DFT results

Q: What does WC give for VIrRh₂ (No. 123) (remark: doubtful: it includes the strain energy of another functional's geometry)?
A: The energy of mixing from VIr3 and VRh3 in the Pm-3m structure is -5.758 meV/atom.